Simulation summary

Crystal & Symmetry & System & Theory & Remark & Result \\
\hline
fivefold-coordinated site on FeF$_{3}$(01-12) & - & reaction Fe(CH3)* + F* + Al(CH3)3(g) → Fe(CH3)2* + AlF(CH3)2(g) at a top Fe atom (originally bonded to 5 F), 1.33 nm² supercell & HSE06-D3(BJ)//r²SCAN+rVV10 & not checked against measurements; a state may be metastable; its electronic state is in doubt & reaction energy of the ligand's uptake 0.16 eV \\
Ga-Zn-O in the amorphous phase (Ga:Zn at. ratio 1:5) & - & O atom (neighbours Zn at 1.87 Å (which has 4 O), Ga at 1.87 Å (3 O), Zn at 1.91 Å (4 O); 2.42 Å from the defect) at an O vacancy (charge 0; the missing O was bonded to 1 Ga and 3 Zn; nearest metals Ga at 1.5 Å, Zn at 1.6 Å, Zn at 2.7 Å, Zn at 2.8 Å and Zn at 3.1 Å) & HSE06 on r²SCAN geometries & such values missed their lab check; a learned potential made the glass & quadrupole coupling C_Q of ¹⁷O 4.54 MHz; field-gradient asymmetry η 0.42 \\
antipolar orthorhombic (Pbca) ZrO2 with Gd on 12.5% of the cation sites and compensating vacancies on 3.12% of the O sites & - & clamped to the polar phase's (001) plane at 0% biaxial strain, in its own lowest orientation, one quasi-random Zr28Gd4O62 cell & r²SCAN+rVV10 & - & effective coordination number of Gd 6.8; mean bond length of Gd 2.324 Å; effective coordination number of Zr 6.6; mean bond length of Zr 2.144 Å; effective coordination number of O 3.4; mean bond length of O 2.157 Å \\
hexagonal La$_{2}$O$_{3}$ & No. 164 & nitrogen atom occupying an oxygen lattice site (N$_{O}$), M$_{tot}$ = 0 μ_B at q = +1, M$_{tot}$ = 1 μ_B at q = 0, metastable state at q = 0 & HISS & one charge is never the lowest (negative U); such values missed their lab check & vertical photoionization energy (electron release from charge 0) 2.18 eV \\